stack of amorphous Al$_{2}$O$_{3}$ between TaN(001) electrodes with 4.8 extra O atoms/nm², interface #2 / LAK (remark: one small model of the interface; the same calculation in HSE06 failed its lab check on electron barriers) / hole barrier from the Fermi level to the oxide's VBM: 2.72 eV
stack of orthorhombic Hf0.5Zr0.5O2 between W(001) electrodes with 6.0 more O per nm², interface #2 / r2SCAN (remark: one small model of the interface; the same calculation in HSE06 failed its lab check on electron barriers) / hole barrier from the Fermi level to the oxide's VBM: 2.76 eV
a stack of amorphous Al2O3 between Mo(110) electrodes with 6.2 more O per nm², interface 2 / HSE06 (remark: one small model of the interface; this method failed its lab check on electron barriers) / hole barrier from the Fermi level to the oxide's VBM: 3.72 eV
W(110)/a-HfO$_{2}$/W(110) sandwich structure, interface #1 / PBEsol (remark: one small model of the interface; the same calculation in HSE06 failed its lab check on electron barriers) / hole barrier from the Fermi level to the oxide's VBM: 2.88 eV
stack of amorphous HfO$_{2}$ between TaN(001) electrodes with 4.8 extra O atoms/nm², interface #2 / PBEsol (remark: one small model of the interface; the same calculation in HSE06 failed its lab check on electron barriers) / hole barrier from the Fermi level to the oxide's VBM: 2.96 eV
stack of amorphous ZrO$_{2}$ between TiN(001) electrodes with 5.2 extra O atoms/nm², interface #2 / HSE06 (remark: one small model of the interface; this method failed its lab check on electron barriers) / hole barrier from the Fermi level to the oxide's VBM: 3.11 eV
stack of monoclinic HfO2(010) between Mo(110) electrodes with 5.6 more O per nm², interface #2 / LAK (remark: one small model of the interface; the same calculation in HSE06 failed its lab check on electron barriers) / hole barrier from the Fermi level to the oxide's VBM: 3.45 eV
stack of monoclinic HfO2(010) between TiN(001) electrodes with 3.7 more O per nm², interface #2 / r2SCAN (remark: one small model of the interface; the same calculation in HSE06 failed its lab check on electron barriers) / hole barrier from the Fermi level to the oxide's VBM: 2.87 eV
stack of amorphous SiO$_{2}$ between TaN(001) electrodes with 4.0 extra O atoms/nm², interface #1 / r2SCAN (remark: one small model of the interface; the same calculation in HSE06 failed its lab check on electron barriers) / hole barrier from the Fermi level to the oxide's VBM: 3.36 eV
a stack of amorphous Al2O3 between W(110) electrodes, interface 1 / LAK (remark: one small model of the interface; the same calculation in HSE06 failed its lab check on electron barriers) / hole barrier from the Fermi level to the oxide's VBM: 3.28 eV